DFT-PBE run on Cd2ZnTe3 (I-4m2) finished: K_0 = 38 GPa
PET-OMat-S (machine-learned potential) run on CdFeO2 (P4/mmm) finished: K_0 = 133 GPa